Simulation summary

Task: estimate the r2SCAN+rVV10 on rev-vdW-DF2 geometries result for an ordered monolayer of the phosphonic acid C6H6F9O3P (R-PO(OH)2 → RPO3H* + H*, R = 1H,1H,2H,2H-perfluorohexyl, H* on a surface anion) on pristine (10-10) face of AlN (grafting density 2.59 molecules/nm², 2 per simulation cell) (remark: this kind of calculation missed its lab check; such changes were mostly too negative; protons moved, so the layer isn't quite the equation's product).
Answer: vacuum level shift ΔE_vac on coating, excluding band bending 2.29 eV

Task: estimate the rev-vdW-DF2 result for an ordered monolayer of the thiol C12H10S (R-SH → RS* + H*, R = biphenyl-4-yl, H* on a surface anion) on bare anatase TiO2(101) (5.17 molecules per nm², 2 per cell) (remark: this kind of calculation missed its lab check; such changes were mostly too negative; protons moved, so the layer isn't quite the equation's product).
Answer: vacuum level shift ΔE_vac on coating, excluding band bending -1.31 eV

Task: estimate the rev-vdW-DF2 result for an ordered monolayer of the alkyne C8H6 (R-C≡CH → RCC* + ½ H2, R = phenyl) on adsorbate-free Co(0001) surface (grafting density 3.17 molecules/nm², 1 per simulation cell) (remark: this kind of calculation missed its lab check; such changes were mostly too negative).
Answer: work function shift ΔΦ on coating -1.21 eV

Task: estimate the optB88-vdW on rev-vdW-DF2 geometries result for an ordered monolayer of the alcohol C10H5F17O (R-OH → RO* + ½ H2, R = 1H,1H,2H,2H-perfluorodecyl) on bare RuAl(110) (2.66 molecules per nm², 1 per cell) (remark: this kind of calculation missed its lab check; r2SCAN+rVV10's magnetism here may be an artefact; such changes were mostly too negative; noisy by about 0.05 eV).
Answer: work function shift ΔΦ on coating 0.27 eV

Q: What does rev-vdW-DF2 give for an ordered monolayer of the thiol C4H10S (R-SH → RS* + H*, R = butyl, H* on a surface anion) on bare tetragonal SrTiO3(001), TiO2-ended (grafting density 4.95 molecules/nm², 3 per simulation cell) (remark: this kind of calculation missed its lab check; such changes were mostly too negative; protons moved, so the layer isn't quite the equation's product)?
A: The vacuum level shift ΔE_vac on coating, excluding band bending is -0.27 eV.

Q: What does r2SCAN+rVV10 on rev-vdW-DF2 geometries give for an ordered monolayer of the phosphonic acid C12H24F3O3P (R-PO(OH)2 → RPO3H* + ½ H2, R = 12,12,12-trifluorododecyl) on pristine (110) face of NiAl (grafting density 4.33 molecules/nm², 1 per simulation cell) (remark: this kind of calculation missed its lab check; such changes were mostly too negative)?
A: The work function shift ΔΦ on coating is -0.29 eV.

Q: What does r2SCAN+rVV10 on rev-vdW-DF2 geometries give for an ordered monolayer of the phosphonic acid C4H11O3P (R-PO(OH)2 → RPO3H* + H*, R = butyl, H* on a surface anion) on pristine (110) face of RuO2 (grafting density 5.1 molecules/nm², 2 per simulation cell) (remark: this kind of calculation missed its lab check; r2SCAN+rVV10's magnetism here may be an artefact; such changes were mostly too negative; not every molecule is bonded to the surface; a proton has passed between the heads, so the equation gives their average form; without spin, though the layer may be magnetic)?
A: The work function shift ΔΦ on coating is -0.43 eV.

Task: estimate the rev-vdW-DF2 result for an ordered monolayer of the sulfonic acid C18H38O3S (R-SO3H → RSO3* + ½ H2, R = octadecyl) on adsorbate-free Ag(111) surface (grafting density 3.47 molecules/nm², 1 per simulation cell) (remark: this kind of calculation missed its lab check; such changes were mostly too negative).
Answer: work function shift ΔΦ on coating 0.71 eV

Q: What does rev-vdW-DF2 give for an ordered monolayer of the alkyne C8H6 (R-C≡CH → RCC* + ½ H2, R = phenyl) on bare Rh(111) (4.02 molecules per nm², 2 per cell) (remark: this kind of calculation missed its lab check; such changes were mostly too negative)?
A: The work function shift ΔΦ on coating is -1.47 eV.

Task: estimate the r2SCAN+rVV10 on rev-vdW-DF2 geometries result for an ordered monolayer of the carboxylic acid C8H8O2 (R-COOH → RCOO* + H*, R = benzyl, H* on a surface anion) on bare monoclinic ZrO2(-111) (4.51 molecules per nm², 2 per cell) (remark: this kind of calculation missed its lab check; such changes were mostly too negative).
Answer: vacuum level shift ΔE_vac on coating, excluding band bending -0.72 eV

Q: What does BEEF-vdW on rev-vdW-DF2 geometries give for an ordered monolayer of the phosphonic acid C12H24F3O3P (R-PO(OH)2 → RPO3H* + ½ H2, R = 12,12,12-trifluorododecyl) on adsorbate-free Au(111) surface (grafting density 3.92 molecules/nm², 2 per simulation cell) (remark: this kind of calculation missed its lab check; such changes were mostly too negative; without the herringbone reconstruction)?
A: The work function shift ΔΦ on coating is 0.72 eV.

Q: What does optB88-vdW on rev-vdW-DF2 geometries give for an ordered monolayer of the alcohol C12H26O (R-OH → RO* + H*, R = dodecyl, H* on a surface anion) on β-Ga2O3, clean (010) surface (grafting density 2.91 molecules/nm², 2 per simulation cell) (remark: this kind of calculation missed its lab check; such changes were mostly too negative)?
A: The vacuum level shift ΔE_vac on coating, excluding band bending is -1.36 eV.